Computed values

slab model of the tetragonal ZrO₂ (101) surface (P42/nmc, free-standing, 6 cation layers), orientation indexed to a 3.6 × 3.6 × 5.2 Å cell, clean slab, 1 substitutional Sn at Zr sites in each 45 Å² lateral cell, dopants one cation layer below the surface by r²SCAN on r²SCAN+rVV10 geometries (remark: the same calculation in r2SCAN+rVV10 missed its lab check) => segregation energy from the film's middle (negative if favorable) -0.037 eV per Sn